Within r2SCAN+rVV10, V₃Si₅Ge (C2, #5) (remark: doubtful: it includes the strain energy of another functional's geometry) is found to have a formation energy of -0.42 eV atom⁻¹. Within DFT-r2SCAN, Sr2CaInN3 (P4/mmm) is found to have a mass density of 4.592 g/cm3, an avg. NN distance rNN of 2.275 angstrom, an a-axis lattice constant of 3.733 angstrom, a c-axis lattice parameter of 9.657 angstrom and an average of the 2 shortest interatomic distances from the In site of 1.995 angstrom.